First-principles data

We ran HSE06 hybrid DFT on SrNiSO6 [P312] (+1% biaxial strain in the (0001) plane) and found that its lattice strain Δd/d0 of the (0001) planes is -0.722 %.
We ran r2SCAN meta-GGA on GaB4P5 [R3m, No. 160] (biaxial ε∥ = -0.5%, (0001) plane) and found that its lattice strain Δd/d0 of the (0001) planes is 0.138 %.